TiO2(101) (anatase, clean surface), surface O atom (bonded to 2 Ti, and to O of the adsorbate; 0.1 Å above the adsorbate-free surface's top heavy atom) beside adsorbed atomic O, surface concentration Γ = 0.86 nm⁻² | r2SCAN+rVV10 | length of the shortest oxygen–titanium bond 2.01 Å | O-Ti bond length (max) 2.02 Å | oxygen–oxygen bond length to the adsorbed species 1.44 Å